DFT results

orthorhombic FeGaO3 in Pna21 was studied in r2SCAN+U, where its electron density of states mass equals 7.7 m_e, its effective density of conduction states at 300 K equals 5.4e+20 per cm³, its distance to the next conduction band of its spin equals 0.00 eV, its distance to the conduction bottom of the other spin equals 0.18 eV, its hole mass equals 4.8 m_e and its hole density of states mass equals 2.6 m_e.
Within HSE06, GeTa2O6 in Cc, #9 is found to have a theoretical band gap of 3.33 eV.
Within r2SCAN, IrPdSb4 in P21/c, #14 is found to have a mean Bader basin volume (Ir) of 22.2 Å³, a mean Bader basin volume (Pd) of 20.2 Å³ and a mean Bader basin volume (Sb) of 23.6 Å³.
Within r2SCAN, Hf2NiGe2 in C2/m, #12 is found to have an interband ε2 (3 eV) of 15 and an interband ε2 (5 eV) of 11.
SrLa3Pd8 in R3m, #160 was studied in r2SCAN, where its elastic constant (C11) equals 156 GPa, its elastic constant (C12) equals 87.4 GPa, its elastic constant (C13) equals 80.4 GPa, its elastic constant (C33) equals 165 GPa, its elastic constant (C44) equals 27.4 GPa and its elastic constant (C14) equals -9.8 GPa.
Within r2SCAN+U, Mn6O5F7 in P1 is found to have a nearest neighbours (Mn–O) of 1.84 Å and a nearest neighbours (Mn–F) of 1.95 Å.
Within r2SCAN+rVV10, La2SiP in Cmcm is found to have a colour CIELAB (L*) of 67, a colour CIELAB (a*) of 1, a colour CIELAB (b*) of 1 and a colour CIELAB (C*) of 2.
Sr2CrO4 in P21/c, #14 was studied in r2SCAN+U, where its distance to the next valence band of its spin equals 0.00 eV.